Computed values

Q: What does r2SCAN molecular dynamics give for the W primary knock-on atom (PKA) in WS2 (2H, 6-fold S-coordinated PKA, 150 atoms, T = 0 K, r2SCAN+rVV10 lattice constants, PKA direction [-1 0.73 0.27 -0.02] at 55° to a bond, impact parameter 0.8 Å on the W atom 3.1 Å ahead, one run, E_PKA = 51.4 eV)?
A: The number of displaced atoms remaining (interstitial, off-site or antisite) is 3, the number of same-species replacements is 0.00 and the final displacement of the primary knock-on atom is 1.9 angstrom.